Computed values

Within r²SCAN, the point defect Co_{Ga} in rocksalt GaN (space group #225) (Co doping level: 6.25%) is found to have a lattice constant a of 4.202 Å, an average distance from the dopant site to its 6 nearest neighbors of 2.059 Å and a relative change in volume per atom of -1.027 %.

I substituting for S (site 4 of 7) in TaW3S7Te (space group P3m1) (1 in 28) was studied in r2SCAN+D3(BJ), where its lattice constant a equals 3.258 Å, its unit-cell parameter c equals 25.36 Å, its average distance from the dopant site to its 3 nearest neighbors equals 2.792 Å and its relative change in volume per atom equals 1.507 %.

Within r²SCAN, the point defect Ga_{Zn} in ZnAl2Se4 (space group #111) (site fraction 1/8) is found to have a lattice constant a of 5.453 Å, a unit-cell parameter c of 5.684 Å, an average distance from the dopant site to its 4 nearest neighbors of 2.598 Å and a relative change in volume per atom of 0.933 %.

Within HSE, the point defect Se_{O} (3-fold site) in orthorhombic CdSnO3 (Se doping level: 4.17%) is found to have a lattice constant a of 5.683 Å, a cell parameter along the b axis of 7.931 Å, a unit-cell parameter c of 5.566 Å, an average distance from the dopant site to its 3 nearest neighbors of 2.453 Å and a relative change in volume per atom of 3.865 %.